With ωB97M-V//ωB97X-D3(BJ), we obtain for the gas-phase unimolecular decomposition of the PH$_3$ cation to PH$_2$ + H⁺ (remark: not checked against measurements) an energy of dissociation at 0 K of 7.11 eV.
With ωB97M-V//ωB97X-D3(BJ), we obtain for the gas-phase unimolecular decomposition of the GeH(NH$_2$) cation to Ge(NH$_2$) + H⁺ (remark: not checked against measurements) an energy of dissociation at 0 K of 7.66 eV.
Calculations on the gas-phase dissociation Sn(tBu)(NMe2)3⁻ → Sn(NMe2)3⁻ + tBu with ωB97M-V//ωB97X-D3(BJ) (remark: not checked against measurements) yield an energy of dissociation at 0 K of 0.08 eV.
With ωB97M-V//ωB97X-D3(BJ), we obtain for formation of the Cl⁺ fragment ion from gaseous AlCl3(CO)⁺ by neutral loss of AlCl2(CO) (remark: not checked against measurements) an energy of dissociation at 0 K of 7.25 eV.
With ωB97M-V//ωB97X-D3(BJ), we obtain for the gas-phase dissociation Se(vinyl)Cl⁻ → Se(vinyl) + Cl⁻ (remark: not checked against measurements) an energy of dissociation at 0 K of 0.58 eV.
Calculations on the gas-phase dissociation AuMe(N2)⁺ → AuMe + N2⁺ with ωB97M-V//ωB97X-D3(BJ) (remark: not checked against measurements; unsure, as CCSD(T) disagrees) yield an energy of dissociation at 0 K of 7.54 eV.
With ωB97M-V//ωB97X-D3(BJ), we obtain for the gas-phase dissociation TaOF3⁺ → TaOF2 + F⁺ (remark: not checked against measurements) an energy of dissociation at 0 K of 12.16 eV.
Calculations on the gas-phase dissociation GaMeF2⁻ → GaMeF⁻ + F with ωB97M-V//ωB97X-D3(BJ) (remark: not checked against measurements) yield an energy of dissociation at 0 K of 4.62 eV.
Calculations on removal of one neutral fluorine atom from gaseous IrOF$_2$⁻ to leave IrOF⁻ with ωB97M-V//ωB97X-D3(BJ) (remark: not checked against measurements) yield an energy of dissociation at 0 K of 3.76 eV.
With ωB97M-V//ωB97X-D3(BJ), we obtain for the gas-phase reaction RhH(CO)$_3$⁻ → Rh(CO)$_3$ + H⁻ (remark: not checked against measurements) an energy of dissociation at 0 K of 3.30 eV.
Calculations on the gas-phase dissociation ZrCl4(SMe2)⁺ (in loosely held pieces) → ZrCl3(SMe2)⁺ + Cl with ωB97M-V//ωB97X-D3(BJ) (remark: not checked against measurements) yield an energy of dissociation at 0 K of 1.90 eV.
With ωB97M-V//ωB97X-D3(BJ), we obtain for rearranged RhOI$_2$⁺ → RhOI⁺ + I (gas phase) (remark: not checked against measurements; unsure, as CCSD(T) disagrees; includes a large, rough spin-orbit shift; a ground state's spin is unsure) an energy of dissociation at 0 K of 1.64 eV.